Calculated properties

amorphous form of InGaZnO4, Zn atom (bonded to 4 O at 1.89 to 2.06 Å) (the higher in coupling of 2 such), defect-free, quenched sample 4 / r²SCAN with semicore states (remark: such values missed their lab check; a learned potential made the glass) / ⁶⁷Zn quadrupole coupling C_Q (eQV_zz/h): -18.1 MHz